DFT results

Hf2ZrW3N6 (P3, No. 143) by HSE03 -> calculated band gap 0.00 eV
ScIrGa (P-62m, No. 189) by DFT (r2SCAN) -> calculated band gap 0.00 eV
chalcopyrite LiAlTe2 (110), t_film = 15.7 Å by HISS -> calculated band gap 3.17 eV
PtPd2Te6 (R-3, No. 148) by HISS -> calculated band gap 0.00 eV
Ge3Si (010) (Pmm2, No. 25), 13.0 Å thick hydrogen-passivated film by mBEEF -> calculated band gap 0.86 eV
CaO3 (Aea2), (100) surface, 11.3 Å film by DFT (PBEsol) -> calculated band gap 2.22 eV
Pt3Cu4Al (R3m, No. 160) by DFT (PBEsol) -> calculated band gap 0.00 eV
V2Sn (I4/mmm), (101) surface, 15.2 Å film by HSE12 -> calculated band gap 0.00 eV